Calculated properties

[HSEsol] Fe5Sn (space group P-3m1), neutral Sn-on-Fe antisite (next to 8 Fe and 3 Sn), 36-atom cell (remark: doubtful): M_tot per cell = 79.69 Bohr magnetons
[DFT-PBEsol] ScNbO4 (space group No. 12), iron on the scandium site (Fe_Sc), 1 of 6 replaced: M_tot per cell = 5 Bohr magnetons, maximum local spin moment = 3.804 Bohr magnetons
[PBEsol+U] Ba2LaRuO6 (space group No. 148), niobium on the barium site (Nb_Ba), 1 of 8 replaced (remark: not the ground state): M_tot per cell = 9.001 Bohr magnetons, maximum local spin moment = 1.600 Bohr magnetons
[DFT-PBEsol] Mg2Ag4Ga2OF13 (space group No. 1), two dopants in close proximity: M_tot per cell = 2 Bohr magnetons, maximum local spin moment = 0.463 Bohr magnetons
[r2SCAN+rVV10] TiVMo2O6 (space group No. 146), niobium on the titanium site (Nb_Ti), 1 of 4 replaced (remark: doubtful): M_tot per cell = 3.001 Bohr magnetons, maximum local spin moment = 1.776 Bohr magnetons
[revTPSS] H2MnSeO5 (space group C2/c), neutral Mn-on-Se antisite, 36-atom cell (remark: not the ground state): M_tot per cell = 21 Bohr magnetons, maximum local spin moment = 4.433 Bohr magnetons
[DFT-PBEsol] Ga2Al4AsSb5 (space group No. 156), magnesium on the aluminum site (Mg_Al) (site 2 of 4), 1 of 16 replaced (remark: doubtful): M_tot per cell = 0.450 Bohr magnetons, maximum local spin moment = 0.038 Bohr magnetons
[PBEsol+D3] MgCd4ZnTe6 (space group P3m1), Sb substituting for Te (site 5 of 6), 16.7% Sb (remark: doubtful): M_tot per cell = 0.174 Bohr magnetons, maximum local spin moment = 0.118 Bohr magnetons